At the r2SCAN level, Al1 Ti1 (P4/mmm) (L1_0 structure, (110) plane stretched equally in both in-plane directions, free to relax along its normal) (remark: not checked against measurements; in r2SCAN an instability sets in before the peak) shows an ideal biaxial strength (first maximum of the true stress) of 22.9 GPa, a biaxial ε_eng at σ_peak of 22 % and an ideal strength normalized by the biaxial modulus of 0.099.
At the RPBE level, Ru (P63/mmc) (in biaxial tension in (11-20), equal strains in the plane, free along its normal) (remark: not checked against measurements; in r2SCAN an instability sets in before the peak) shows an ideal biaxial strength (first maximum of the true stress) of 41.9 GPa and a biaxial ε_eng at σ_peak of 14 %.